Calculations on NiAg₃ in No. 194 with DFT (PBEsol) yield an electronic DOS in a window of about ±0.2 eV centered on the Fermi energy of 0.509 states/eV per atom.
With HSE06 hybrid DFT, we obtain for Mn₂In in No. 63 (remark: not the ground state; doubtful: it relaxed to a cell whose proportions differ from the given one's by over 8%) an electronic DOS in a window of about ±0.2 eV centered on the Fermi energy of 0.331 states/eV per atom, a spin polarization ratio near the Fermi energy of -32.24 % and a largest local magnetic moment (spin contribution) of 4.349 μ_B.